First-principles data

Formula & Symmetry & Case & Method & Result \\
\hline
NNbTa & P3m1, no. 156 & neutral missing Nb atom, 27 atoms/cell & PBEsol & density of states within about 0.4 eV of the Fermi level 0.400 states/eV per atom \\
ordered Hg$_{0.8}$Zn$_{0.2}$Se & R3m, no. 160 & - & Stillinger-Weber (force field) & shear modulus (Hill average) 19.85 GPa; Young's modulus (Hill average) 53.12 GPa; elastic constant C11 87.37 GPa; elastic constant C12 42.70 GPa; elastic constant C13 37.45 GPa; elastic constant C33 82.33 GPa \\